Calculated properties

- NpSe (Fm-3m): DFT (r2SCAN) (remark: doubtful; without LO-TO splitting) highest-frequency Γ mode without LO–TO splitting 178 cm⁻¹
- Li2NbO3 (Immm): MACE-MPA-0 (machine-learned potential) (remark: without LO-TO splitting) highest-frequency Γ mode without LO–TO splitting 517 cm⁻¹
- CoTi2Te4 (C2/m): BEEF-vdW E_form -0.5 eV per atom
- Ba2Ag2ZrSe4S (Cm): DFT (r2SCAN) E_form -1.5 eV per atom
- AgInVF6 (F-43m): DFT-PBEsol atomic volume 17 Å3/atom
- Ni2In3 (P-3m1), uniaxially strained by +0.75% along [11-20]: DFT (r2SCAN) average DOS within approximately ±0.2 eV of the Fermi level 0.318 states/eV per atom, E_strain 0.405 meV per atom, uniaxial stress σ (positive in tension) 0.956 GPa
- La2Rh3Hg (R-3m): hybrid DFT (HSE06) atomic volume 20 Å3/atom
- U3O8 (Cmmm), starting from the C222 structure: hybrid DFT (HSE06) net spin moment 0.2 μB/atom
- Kr (Im-3m): rVV10 (remark: doubtful) harmonic average of the effective mass of holes over crystal directions 1.646 m₀
- Zr3TiHf2Ge4 (Amm2): PET-MAD-S 1.6 (machine-learned potential) atomic volume 19 Å3/atom
- Lu2Mo2C3 (C2/m), -0.75% (001) biaxial strain: DFT-PBEsol optical reflectivity at a wavelength of 589 nm 48.19 %, refractive index n (λ = 589 nm) 3.413, extinction coefficient at 589 nm 2.622, refractive index n (λ = 193 nm) 2.009, extinction coefficient at 193 nm 2.128
- TaMoN2 (Pmm2), Pmm2-type order, 33% pairs of dissimilar atoms: PET-OMAD-S (machine-learned potential) E_form -1.0 eV per atom
- CdBr2, 2D slab, uniaxial strain of +2% in the sheet plane, transverse to the shortest primitive vector, no Poisson relaxation: DFT (r2SCAN) nearest-neighbor distance averaged over all atoms 2.796 angstrom, height difference Δz between the highest and lowest atoms 3.098 angstrom, shortest center-to-vertex distance in the Cd coordination polyhedron 2.796 angstrom, longest Cd bond length in the first coordination shell 2.825 angstrom
- Mn3Pt7 (C2/m), -3% uniaxial strain along [010]: DFT-PBEsol net spin moment 1.2 μB/atom
- HfTaV2C4 (C2/m), +4.5% uniaxial strain along [100]: DFT (r2SCAN) atomic volume 11 Å3/atom
- Ba3CaSn2O9 (P-3m1): DFT (r2SCAN) average DOS within approximately ±0.4 eV of the Fermi level 0.817 states/eV per atom